DFT results

formula, system, functional, remark, "ΔE_B(Zn 1s, initial state) with respect to the pristine-film Zn average [eV]", "Zn 1s binding energy shift in the initial-state approximation, relative to the same atom without the defect [eV]"
amorphous In-Ga-Zn-O (In:Ga:Zn = 2:1:3), "Zn atom (neighbours O at 1.93, 1.96, 2.00 and 2.01 Å; nearest metal Zn at 2.77 Å; 2.16 Å from the defect) at an O vacancy (charge +2; the missing O was bonded to 2 Ga and 2 Zn; nearest metals Ga at 2.1 Å, Zn at 2.2 Å, Zn at 2.4 Å, Ga at 2.4 Å and Zn at 3.2 Å)", r2SCAN, "not checked against measurements; a learned potential made the glass; without the cell's charged background, about 0.2 eV higher per unit of positive charge; with the core hole its sign may differ", 0.14, 0.72
amorphous In-Zn oxide (In:Zn = 1:2), "Zn atom (neighbours O at 1.92, 1.98 and 2.00 Å; H at 1.60 Å; nearest metal Zn at 2.69 Å; 1.6 Å from the defect) at an O vacancy holding one H (charge -1; as H on metal; the missing O was bonded to 1 In and 3 Zn; nearest metals Zn at 1.9 Å, Zn at 2.1 Å, In at 2.3 Å, Zn at 2.4 Å and Zn at 2.8 Å)", r2SCAN, "not checked against measurements; a learned potential made the glass; it may ionize in a larger cell; metals trap two of the electrons, and in HSE06 such forms are almost never as stable as charge +1; without the cell's charged background, about 0.2 eV higher per unit of positive charge; with the core hole its sign may differ", 0.57, 0.24
amorphous In-Ga-Zn-O (In:Ga:Zn = 1:1:4), "Zn atom (bonded to 5 O; to 4 O without the defect; 3.79 Å from the defect) at an O vacancy with one H 4.2 Å away (charge -1; as H on metal; the missing O was bonded to 1 In and 3 Zn; the metals nearest to the vacant site are Ga at 1.5 Å, In at 1.8 Å, Zn at 2.5 Å, Zn at 2.6 Å and Zn at 3.3 Å)", r2SCAN, "not checked against measurements; a learned potential made the glass; metals trap two of the electrons, and in HSE06 such forms are almost never as stable as charge +1; without the cell's charged background, about 0.2 eV higher per unit of positive charge; with the core hole its sign may differ", 0.34, -0.05
amorphous Ga-Zn-O with Ga:Zn = 1:2, "Zn atom (bonded to 4 O; 2.65 Å from the defect) at interstitial H (charge -1; as a hydroxyl; nearest metals Zn at 2.2 Å, Zn at 2.4 Å, Zn at 2.5 Å, Zn at 2.6 Å and Zn at 2.7 Å)", r2SCAN, "not checked against measurements; a learned potential made the glass; metals trap two of the electrons, and in HSE06 such forms are almost never as stable as charge +1; includes a lasting rearrangement of the glass; without the cell's charged background, about 0.2 eV higher per unit of positive charge; with the core hole its sign may differ", -0.35, -0.18
amorphous In-Zn-O with In:Zn = 1:5, "Zn atom (bonded to 4 O; 3.44 Å from the defect) at interstitial H (charge +1; as a hydroxyl; nearest metals Zn at 2.4 Å, Zn at 2.4 Å, Zn at 2.5 Å, In at 2.7 Å and Zn at 2.7 Å)", r2SCAN, "not checked against measurements; a learned potential made the glass; without the cell's charged background, about 0.2 eV higher per unit of positive charge; with the core hole its sign may differ", 0.24, 0.16
amorphous Ga-Zn-O with Ga:Zn = 5:1, "Zn atom (bonded to 5 O; 3.68 Å from the defect) at interstitial H (charge +1; as a hydroxyl; nearest metals Ga at 2.4 Å, Ga at 2.5 Å, Ga at 2.5 Å, Zn at 3.0 Å and Ga at 3.1 Å)", r2SCAN, "not checked against measurements; a learned potential made the glass; without the cell's charged background, about 0.2 eV higher per unit of positive charge; with the core hole its sign may differ", -0.19, 0.02
amorphous In-Ga-Zn-O (In:Ga:Zn = 3:2:1), "Zn atom (bonded to 4 O; 3.47 Å from the defect) at interstitial H (charge +1; as a hydroxyl; nearest metals In at 2.4 Å, In at 2.6 Å, Ga at 3.0 Å, In at 3.1 Å and In at 3.3 Å)", r2SCAN, "not checked against measurements; a learned potential made the glass; without the cell's charged background, about 0.2 eV higher per unit of positive charge; with the core hole its sign may differ", 0.03, 0.01
amorphous Ga-Zn-O with Ga:Zn = 1:1, "Zn atom (bonded to 4 O; 2.92 Å from the defect) at an O vacancy holding two H (charge +2; as one H on metal and a hydroxyl; the missing O was bonded to 1 Ga and 2 Zn; nearest metals Ga at 1.7 Å, Zn at 2.1 Å, Zn at 2.1 Å, Zn at 2.9 Å and Zn at 3.8 Å)", r2SCAN, "not checked against measurements; a learned potential made the glass; without the cell's charged background, about 0.2 eV higher per unit of positive charge; with the core hole its sign may differ", 0.24, 0.14
amorphous Ga-Zn-O with Ga:Zn = 1:5, "Zn atom (bonded to 3 O; 2.81 Å from the defect) at an O vacancy holding two H (charge 0; as two H on metals; the missing O was bonded to 1 Ga and 3 Zn; nearest metals Zn at 1.6 Å, Ga at 2.0 Å, Zn at 2.2 Å, Zn at 2.3 Å and Ga at 3.3 Å)", r2SCAN, not checked against measurements; a learned potential made the glass; with the core hole its sign may differ, 0.64, -0.01
amorphous In-Ga-Zn oxide (In:Ga:Zn = 5:1:6), "Zn atom (bonded to 4 O; 3.05 Å from the defect) at an O vacancy holding one H (charge +1; as H on metal; the missing O was bonded to 2 In and 2 Zn; nearest metals Zn at 1.7 Å, In at 2.0 Å, In at 2.6 Å, Zn at 2.8 Å and Zn at 3.0 Å)", r2SCAN, "not checked against measurements; a learned potential made the glass; without the cell's charged background, about 0.2 eV higher per unit of positive charge; with the core hole its sign may differ", 0.14, 0.15
low-density non-crystalline InGaZnO4 (mass density 5.24 g/cm³), "Zn atom (bonded to 4 O; 1.80 Å from the defect) at an O vacancy (charge +2; the missing O was bonded to 1 In, 1 Ga and 1 Zn; nearest metals Zn at 1.8 Å, In at 2.3 Å, Ga at 2.5 Å, Ga at 3.5 Å and In at 4.0 Å)", r2SCAN, "not checked against measurements; a learned potential made the glass; includes a lasting rearrangement of the glass; without the cell's charged background, about 0.2 eV higher per unit of positive charge; with the core hole its sign may differ", 0.50, -0.15